Computed values

* Mg12Zn7Al2 (P-3): DFT-r2SCAN formation energy per atom -0.05 eV per atom